Calculated properties

DFT-r2SCAN predicts that Cs₄K₂CuSi₂O₈ (space group P4₂/mnm, No. 136) (at 300 K) has a lattice thermal conductivity κL of 0.96 W m-1 K-1, a κL (isotopically pure) of 0.97 W m-1 K-1, a lattice thermal conductivity at a crystallite size of 100 nm of 0.84 W m-1 K-1, a lattice component of thermal diffusivity of 0.57 mm²/s, a CV per unit volume of 1.69 MJ/(m³ K) and an anharmonic phonon linewidth as a percentage of phonon frequency (weighted by heat capacity) of 5.0. r²SCAN+rVV10 predicts that RbBaPS4 (space group Pnma) (at 300 K) has a lattice thermal conductivity κL of 0.43 W m-1 K-1, a κL (isotopically pure) of 0.43 W m-1 K-1, a lattice thermal conductivity at a crystallite size of 100 nm of 0.40 W m-1 K-1, a lattice component of thermal diffusivity of 0.32 mm²/s, a CV per unit volume of 1.34 MJ/(m³ K) and an anharmonic phonon linewidth as a percentage of phonon frequency (weighted by heat capacity) of 7.9. r²SCAN+rVV10 predicts that BaMgSe₂ (space group Pnma, No. 62) (at 300 K) has a lattice thermal conductivity κL of 1.3 W m-1 K-1, a κL (isotopically pure) of 1.3 W m-1 K-1, a lattice thermal conductivity at a crystallite size of 100 nm of 1.1 W m-1 K-1, a lattice component of thermal diffusivity of 0.91 mm²/s, a CV per unit volume of 1.41 MJ/(m³ K) and an anharmonic phonon linewidth as a percentage of phonon frequency (weighted by heat capacity) of 4.0. r²SCAN+rVV10 gives MgCd₂ZnTe₄ (space group I4̄, No. 82) (at 300 K) a κL along a of 4.8 W m-1 K-1, a LTC along the b-axis of 4.8 W m-1 K-1 and a c-axis lattice thermal conductivity of 4.4 W m-1 K-1. DFT-r2SCAN gives Al2WO6 (space group P42/mnm) (at 300 K) a κL along a of 15 W m-1 K-1, a LTC along the b-axis of 15 W m-1 K-1 and a c-axis lattice thermal conductivity of 12 W m-1 K-1. r²SCAN+rVV10 predicts that Ba₂AgBi (space group Fm3̄m, No. 225) (at 300 K) has a lattice thermal conductivity κL of 1.1 W m-1 K-1, a κL (isotopically pure) of 1.1 W m-1 K-1, a lattice thermal conductivity at a crystallite size of 100 nm of 0.95 W m-1 K-1, a lattice component of thermal diffusivity of 0.98 mm²/s, a CV per unit volume of 1.13 MJ/(m³ K) and an anharmonic phonon linewidth as a percentage of phonon frequency (weighted by heat capacity) of 3.7. DFT-r2SCAN predicts that Ba₂TaMoN₅ (space group Cmc2₁, No. 36) (at 600 K) has a κL along a of 3.0 W m-1 K-1, a LTC along the b-axis of 0.95 W m-1 K-1 and a c-axis lattice thermal conductivity of 1.1 W m-1 K-1. r²SCAN+rVV10 gives Ba3SmInS6 (space group R-3c) (at 300 K) a κL along a of 1.7 W m-1 K-1, a LTC along the b-axis of 1.7 W m-1 K-1 and a c-axis lattice thermal conductivity of 2.5 W m-1 K-1. r²SCAN+rVV10 gives Cd₂Sn₂Sb₃P (space group C2, No. 5) (at 300 K) a lattice thermal conductivity κL of 4.4 W m-1 K-1, a κL (isotopically pure) of 4.4 W m-1 K-1, a lattice thermal conductivity at a crystallite size of 100 nm of 2.0 W m-1 K-1, a lattice component of thermal diffusivity of 3.5 mm²/s, a CV per unit volume of 1.24 MJ/(m³ K) and an anharmonic phonon linewidth as a percentage of phonon frequency (weighted by heat capacity) of 1.6. DFT-r2SCAN gives YIn(AsO₄)₂ (space group I4̄m2, No. 119) (at 600 K) a κL along a of 2.7 W m-1 K-1, a LTC along the b-axis of 2.7 W m-1 K-1 and a c-axis lattice thermal conductivity of 3.5 W m-1 K-1. r²SCAN+U predicts that ScGa₂MoO₆ (space group C2/c, No. 15) (at 300 K) has a κL along a of 16 W m-1 K-1, a LTC along the b-axis of 19 W m-1 K-1 and a c-axis lattice thermal conductivity of 26 W m-1 K-1. r²SCAN+rVV10 predicts that Sr₃Ga₂Sb₄ (space group C2/c, No. 15) (at 300 K) has a lattice thermal conductivity κL of 1.3 W m-1 K-1, a κL (isotopically pure) of 1.3 W m-1 K-1, a lattice thermal conductivity at a crystallite size of 100 nm of 0.98 W m-1 K-1, a lattice component of thermal diffusivity of 1.0 mm²/s, a CV per unit volume of 1.25 MJ/(m³ K) and an anharmonic phonon linewidth as a percentage of phonon frequency (weighted by heat capacity) of 1.9. DFT-r2SCAN predicts that BaSn(PO4)2 (space group P-3) (at 300 K) has a κL along a of 2.8 W m-1 K-1, a LTC along the b-axis of 2.8 W m-1 K-1 and a c-axis lattice thermal conductivity of 1.5 W m-1 K-1. DFT-r2SCAN predicts that CdSiAsP (space group I212121) (at 600 K) has a lattice thermal conductivity κL of 3.9 W m-1 K-1, a κL (isotopically pure) of 3.9 W m-1 K-1, a lattice thermal conductivity at a crystallite size of 100 nm of 1.8 W m-1 K-1, a lattice component of thermal diffusivity of 2.2 mm²/s, a CV per unit volume of 1.78 MJ/(m³ K) and an anharmonic phonon linewidth as a percentage of phonon frequency (weighted by heat capacity) of 2.3. DFT-r2SCAN gives CuMnCrS₄ (space group Imma, No. 74) (at 600 K) (remark: metallic, and in good metals electrons carry most of the heat; the lattice part leaves out scattering by electrons, so may be too high) a lattice thermal conductivity κL of 6.8 W m-1 K-1, a κL (isotopically pure) of 6.8 W m-1 K-1, a lattice thermal conductivity at a crystallite size of 100 nm of 3.8 W m-1 K-1, a lattice component of thermal diffusivity of 2.9 mm²/s, a CV per unit volume of 2.36 MJ/(m³ K) and an anharmonic phonon linewidth as a percentage of phonon frequency (weighted by heat capacity) of 2.2. DFT-r2SCAN gives PdSnF₆ (space group P3̄1c, No. 163) (at 600 K) a lattice thermal conductivity κL of 2.1 W m-1 K-1, a κL (isotopically pure) of 2.1 W m-1 K-1, a lattice thermal conductivity at a crystallite size of 100 nm of 1.8 W m-1 K-1, a lattice component of thermal diffusivity of 0.72 mm²/s, a CV per unit volume of 2.87 MJ/(m³ K) and an anharmonic phonon linewidth as a percentage of phonon frequency (weighted by heat capacity) of 7.0. r²SCAN+rVV10 predicts that MgCd₂Se₂S (space group Cmc2₁, No. 36) (at 300 K) has a κL along a of 3.8 W m-1 K-1, a LTC along the b-axis of 4.1 W m-1 K-1 and a c-axis lattice thermal conductivity of 4.4 W m-1 K-1. DFT-r2SCAN gives CaInAlS₄ (space group Cmcm, No. 63) (at 300 K) a κL along a of 4.7 W m-1 K-1, a LTC along the b-axis of 3.1 W m-1 K-1 and a c-axis lattice thermal conductivity of 6.9 W m-1 K-1. DFT-r2SCAN predicts that disilicon dinitride oxide (space group Cmc2₁, No. 36) (at 600 K) has a lattice thermal conductivity κL of 37 W m-1 K-1, a κL (isotopically pure) of 38 W m-1 K-1, a lattice thermal conductivity at a crystallite size of 100 nm of 20 W m-1 K-1, a lattice component of thermal diffusivity of 13 mm²/s, a CV per unit volume of 2.86 MJ/(m³ K) and an anharmonic phonon linewidth as a percentage of phonon frequency (weighted by heat capacity) of 0.85. DFT-r2SCAN gives ZnV2O6 (space group Pbcn) (at 300 K) a lattice thermal conductivity κL of 3.2 W m-1 K-1, a κL (isotopically pure) of 3.2 W m-1 K-1, a lattice thermal conductivity at a crystallite size of 100 nm of 2.7 W m-1 K-1, a lattice component of thermal diffusivity of 1.0 mm²/s, a CV per unit volume of 3.02 MJ/(m³ K) and an anharmonic phonon linewidth as a percentage of phonon frequency (weighted by heat capacity) of 2.9. DFT-r2SCAN gives Ba2RhTaO6 (space group P63/mmc) (at 600 K) a lattice thermal conductivity κL of 2.7 W m-1 K-1, a κL (isotopically pure) of 2.7 W m-1 K-1, a lattice thermal conductivity at a crystallite size of 100 nm of 2.3 W m-1 K-1, a lattice component of thermal diffusivity of 0.95 mm²/s, a CV per unit volume of 2.82 MJ/(m³ K) and an anharmonic phonon linewidth as a percentage of phonon frequency (weighted by heat capacity) of 2.9. r²SCAN+rVV10 gives Ga₂SbAs (space group I4̄2d, No. 122) (at 600 K) a lattice thermal conductivity κL of 9.8 W m-1 K-1, a κL (isotopically pure) of 9.8 W m-1 K-1, a lattice thermal conductivity at a crystallite size of 100 nm of 5.1 W m-1 K-1, a lattice component of thermal diffusivity of 6.1 mm²/s, a CV per unit volume of 1.61 MJ/(m³ K) and an anharmonic phonon linewidth as a percentage of phonon frequency (weighted by heat capacity) of 1.2. DFT-r2SCAN gives CdGaON (space group Pca2₁, No. 29) (at 300 K) a lattice thermal conductivity κL of 14 W m-1 K-1, a κL (isotopically pure) of 15 W m-1 K-1, a lattice thermal conductivity at a crystallite size of 100 nm of 6.9 W m-1 K-1, a lattice component of thermal diffusivity of 5.8 mm²/s, a CV per unit volume of 2.41 MJ/(m³ K) and an anharmonic phonon linewidth as a percentage of phonon frequency (weighted by heat capacity) of 0.96. DFT-r2SCAN predicts that BaY₂GeN₄ (space group Cmcm, No. 63) (at 300 K) has a lattice thermal conductivity κL of 7.5 W m-1 K-1, a κL (isotopically pure) of 7.6 W m-1 K-1, a lattice thermal conductivity at a crystallite size of 100 nm of 4.7 W m-1 K-1, a lattice component of thermal diffusivity of 3.4 mm²/s, a CV per unit volume of 2.18 MJ/(m³ K) and an anharmonic phonon linewidth as a percentage of phonon frequency (weighted by heat capacity) of 1.7.